| formula | space group | functional | result | expt. |
|---|---|---|---|---|
| Li4Cu2Se3 | P-3m1 | r2SCANh | calculated least direct gap 2.30 eV; density 4.27 g/cm³ | - |
| Cr2OCl2 | C2/c | r2SCAN+U | calculated least direct gap 2.41 eV | - |
| GaZn2LiO4 | Pc | r2SCANh | calculated least direct gap 3.42 eV; density 5.05 g/cm³; energy above competing phases 2 meV/atom | - |
| α-FeNaO2 | R-3m | HSE06 hybrid DFT | calculated least direct gap 3.70 eV; density 4.35 g/cm³ | FeNaO2 (phase not stated): density 4.05 g/cm³ |